Calculated properties

formula; space group; case; functional; remark; isotropic average of the dilute-limit defect resistivity per at.% [μΩ cm per at.%]; dρ_0,a/dc (c → 0) [μΩ cm per at.%]; Δρ_0,b/c in the dilute limit [μΩ cm per at.%]; Δρ_0,c per at.% in the dilute limit [μΩ cm per at.%]
hafnium disilicide (HfSi2); Cmcm; oxygen interstitial complexed with a missing silicon atom (O_i–v_Si), V_Si on 4c, nearest neighbor of the site Si at 2.58 Å; r²SCAN + defect scattering theory; not checked against measurements; 52.6; 28.9; 100; 28.9